Calculated properties

At the r²SCAN level, Nb2FeCoNi2GaAl (space group Pmm2) shows a crystal density of 8.075 g/cm3, an average nearest-neighbor distance ⟨dNN⟩ of 2.574 Å, a lattice constant a of 4.210 Å, a b-axis lattice constant of 4.211 Å, a c of 5.970 Å and an average nearest-neighbor distance at the 8-coordinate Nb site of 2.581 Å. According to r2SCAN+D3(BJ), hexagonal S₆TiW₂ (space group P6̄m2, hexagonal) has a ΔHf of -1.12 eV per atom. According to r²SCAN, triclinic AsBi₂In₅SnTe (space group P1, triclinic) has a ΔHf of -0.19 eV per atom. At the r²SCAN level, ZrPd2Sb (space group P63/mmc) shows an atomic volume of 18.7 Å³/atom. According to PBEsol, Ni4PdAl3 (space group P4/mmm) has an atomic volume of 11.9 Å³/atom. At the SevenNet-l3i5 (machine-learned potential) level, rhombohedral Cl₆NaRh (space group R3̄, rhombohedral) shows a ΔHf of -0.72 eV per atom. At the HSE06 level, tetragonal ordered Ba₀.₅Ca₀.₅MoO₄ (space group I4̄, tetragonal) (remark: doubtful: it includes the strain energy of another functional's geometry) shows a ΔHf of -2.57 eV per atom. Experiment gives unstrained Ar (solid, Fm-3m) a band gap of 14.17 eV (exciton absorption spectrum). At the DSH level, face-centered cubic argon (ε_biax = +1.6% in the (111) plane) (remark: doubtful: the differences between the cells may be largely numerical noise or rounding) shows a calculated electronic band gap of 14.76 eV.